Simulation summary

crystal  space group  case  theory  remark  result
amorphous GaZnO_x (Ga/Zn = 5/1)  -  O atom (bonded to 3 Ga; 3.18 Å from the defect) at interstitial H (charge -1; as a hydroxyl; nearest metals Ga at 2.3 Å, Ga at 2.4 Å, Ga at 2.6 Å, Zn at 2.7 Å and Ga at 3.1 Å)  HSE06 on r2SCAN geometries  such values missed their lab check; a learned potential made the glass; metals trap two of the electrons  quadrupole coupling C_Q of ¹⁷O 5.89 MHz
Al2Au  Fm-3m  freestanding 1.7 nm (110) film, thickness of 8 atomic planes  RPBE on rescaled r2SCAN geometries  not checked against measurements  excess energy over the bulk crystal (0 K) 0.140 eV/atom; excess energy per nominal surface area (0 K) 1.03 J/m²
β-Si3N4(0001) surface with 6.0 OH/nm² and 6.0 NH/nm²  -  ordered monolayer of the silanetriol C11H27NO3Si (O-H* + R-Si(OH)3 → O-Si(OH)2R* + H2O, R = 11-aminoundecyl), 4 molecules/nm², 2 per cell  r2SCAN+rVV10 on rev-vdW-DF2 geometries  this kind of calculation missed its lab check; such changes were mostly too negative; the silanes aren't cross-linked  change in work function on coating (the step in the vacuum level, with no band bending) -1.23 eV
homogeneous gas-phase protolytic reaction between RuCl2(CO)3 and N2H4 producing Ru(NH2NH)Cl(CO)3 and HCl  -  -  ωB97M-V//ωB97X-D3(BJ)  this method missed its lab check on activation energies  transition-state enthalpy at 298 K (relative to the separated reactants, singlet path, step 2 of 2) -52.0 kJ/mol
the product complex of the gas-phase ligand exchange PtH3F3 + AlH3 → PtH4F2 + AlH2F  -  triplet  ωB97M-V//ωB97X-D3(BJ)  not checked against measurements; a species has a lower, rearranged form; strong spin-orbit coupling is left out  enthalpy at 298 K relative to the separated reactants -667.4 kJ/mol
diamond cubic Si  Fd-3m  Au-Se pair (Au_Si–Se_Si), charge 0, spin 1/2, about Cs symmetry, nucleus: Se with 3 Si at 2.42 Å and 1 Au at 2.76 Å, part of the defect, 2.76 Å from the atom with the most spin  DD-PBE0 on HSE06 geometries  sensitive to the k-mesh  net spin on the atom (in its Voronoi cell) 0.010 electrons
interstitial O near the interface of Al2O3 on cation-terminated In0.5Ga0.5As(001)  -  0.7 Å into the In0.5Ga0.5As from interface 2, the lower cation-terminated (001) face of In0.5Ga0.5As against Al2O3, bonded to 1 As + 1 In at charge +2, bonded to 1 Al + 1 Ga + 1 In at charge -2  HSE06 hybrid DFT  one site in one model; one charge is only metastable; includes a wider rearrangement of the stack; the defect moves or rebonds away from this site; not converged with the cell's size; its depth differs with its charge; this method missed its lab check  transition level above valence band of In0.5Ga0.5As (0/-1) 0.94 eV; transition level below conduction band of In0.5Ga0.5As (0/-1) -0.42 eV; transition level above valence band of amorphous Al2O3 (0/-1) 2.87 eV; transition level below conduction band of amorphous Al2O3 (0/-1) 2.57 eV
OsAl  Pm-3m  free-standing 0.75 nm thick (100) film, 5 atomic layers, both faces Al-terminated, 300 K, current along [011]  PBEsol on rescaled r2SCAN geometries  not checked against measurements  ballistic conductance per width (Fermi level shifted by -0.2 eV) 7.32 G₀/nm; ballistic conductance per width (Fermi level shifted by -0.1 eV) 6.04 G₀/nm; ballistic conductance per width (Fermi level shifted by +0.1 eV) 4.95 G₀/nm; ballistic conductance per width (Fermi level shifted by +0.2 eV) 4.33 G₀/nm
InGaZnO4 (amorphous, 6.9 surface OH per nm²)  -  surface O atom (bonded to Zn and Ga, and to Zr of the adsorbate; 0.5 Å below the adsorbate-free surface's top heavy atom) beside the adsorbed product of the step O-Zr(C5H5)(NMe2)2* + H2O → O-Zr(C5H5)(NMe2)(OH)* + HNMe2 (earlier: ZrCp(NMe2)3 binds at O-H and loses NMe2 as HNMe2), adsorbate coverage of 0.86 per nm²  r2SCAN ΔSCF on r2SCAN+rVV10 geometries  its lab check passed, but had no case like this; one small patch, and a learned potential made the glass; the surface is metastable, as it has a lower form; the product may have lower forms  core-level O 1s binding energy (from the vacuum level of the adsorbate-free surface, calibrated to one measured line) 534.54 eV; core-level O 1s binding-energy shift (relative to the substrate's own line) -0.01 eV; initial-state part of the O 1s shift (relative to the substrate's own line) -0.29 eV; final-state (screening) part of the O 1s shift (relative to the substrate's own line) 0.28 eV
CCCC(CF2)O* → CCCC(CF)O* + F* on θ-CuAl2(101) (Al/Cu-terminated)  -  -  RPBE//rev-vdW-DF2  not checked against measurements; the surface itself rearranges  reaction energy (each species adsorbed separately) -0.99 eV
m-HfO2  -  Sr-Cu pair (Sr_Hf–Cu_i), charge -1, atom: O with 2 Hf at 2.00 to 2.11 Å, 1 Cu at 2.05 Å and 1 Sr at 2.35 Å, 2.1 Å from the defect  r2SCAN meta-GGA  -  Bader charge of O (ground state) -1.28 e; change in the Bader charge of O (from the perfect crystal) 0.02 e
F-covered monoclinic HfO2(-111), 18.3 F atoms/nm²  -  reaction Hf* + 4 F* + 4 Zn(C2H5)2(g) → Hf vacancy + Hf(C2H5)4(g) + 4 ZnF(C2H5)(g) at a top Hf atom (originally bonded to 6 F; already out on the surface, 6.3 Å from its lattice site), 1.31 nm² supercell with the surface rebuilt  RPBE//r2SCAN+rVV10  r2SCAN+rVV10 missed its lab check on which materials etch; the surface has many rebuilt forms, and lower ones may exist; the surface is metastable, as it has a lower form  overall reaction energy per atom removed 5.92 eV
polar orthorhombic (Pca21) Hf0.5Zr0.5O2 with Sr on 3.12% of the cation sites and compensating vacancies on 1.56% of the O sites  -  -2% biaxially strained (111) film, disorder represented by a single Zr16Hf15SrO63 SQS, concerted polarization flip, polar and spacer layers exchanging roles  r2SCAN+rVV10  -  mean travel of the anions relative to the cations 0.548 Å; effective charge of an anion over its travel -1.97 e
the reaction CH3NH2* → CH3NH* + H* on Pt(111)  -  -  harmonic transition-state theory on r2SCAN+rVV10//rev-vdW-DF2  the same calculation in rev-vdW-DF2 missed its lab check on barriers  log10 of the forward rate constant in s⁻¹ (200 °C) 0.7; log10 of the forward rate constant in s⁻¹ (300 °C) 2.9; log10 of the forward rate constant in s⁻¹ (400 °C) 4.5; log10 of the backward rate constant in s⁻¹ (300 °C, per site at unit coverages) 5.8; log10 of the reaction probability per collision from the gas (300 °C) -0.4
V_O near the orthorhombic Hf0.5Zr0.5O2(100)/amorphous Al2O3 interface  -  2.1 Å into orthorhombic Hf0.5Zr0.5O2 from interface 2, site bonded to 1 Hf + 2 Zr  HSE06 hybrid DFT  one site in one model; this method missed its lab check  isotropic Zr-91 hyperfine coupling of the atom with the most spin (charge state -1) 31.8 MHz
α-Al2O3  -  F-F pair (F_O–F_O), charge +1, spin 1/2, about C2 symmetry, nucleus: F with 2 Al at 1.80 to 1.86 Å, part of the defect, 2.38 Å from the atom with the most spin, mean of 2 alike  HSE06 hybrid DFT  this charge is never the stable one  net spin on the atom (in its Voronoi cell) 0.125 electrons; net s spin on the atom (in its PAW sphere) 0.014 electrons; net p spin on the atom (in its PAW sphere) 0.038 electrons